DFT results

formula	space group	system	measured	theory	remark	WF [eV]
TaPtZn2	P4mm	(110) surface, 8.0 Å film	-	r²SCAN	-	4.5
VRh3(0001) slab	P6_3/mmc	10.7 Å thick film	-	PBEsol	-	5.1
CaAlF6(001) slab	Fm-3m	12.1 Å thick film	-	r²SCAN-L	-	9.2
CaFeNiSi2(100) slab	I-4m2	9.7 Å thick film	-	r²SCAN	doubtful	4.0
Co7Pt6(10-11) slab	R-3m	4.0 Å thick film	-	r²SCAN	-	5.0
La6BiSe5(010) slab	C2/m	6.5 Å thick film	-	LDA	-	2.7
Ba2YMoO6(110) slab	Fm-3m	5.9 Å thick film	-	HSE06	-	3.1
TiWN2(11-20) slab	P3m1	4.6 Å thick film	-	PBEsol	-	3.7
AuAgIn4(101) slab	P4/mmm	7.6 Å thick film	-	r²SCAN+SOC	-	4.0
Al2B3As3Sb2	Imm2	(010) surface, 7.5 Å film	-	HSE06	doubtful: the cells may differ in a second way, such as a distortion that only some of them made, so their differences needn't come from the stated change	4.4
Pd(311) slab	-	3.5 Å thick film	Pd (Fm-3m): work function 5.12 eV (given as chemical potential of solid metal)	PBEsol	-	4.8
TaMoS4	Pc	freestanding sheet, 2-layer stack	-	HSE06+D3(BJ)	-	6.3